## CaIn2 (space group P63/mmc)
PBE+D3(BJ) results
DOS near EF (about ±0.2 eV): 0.168 states/eV per atom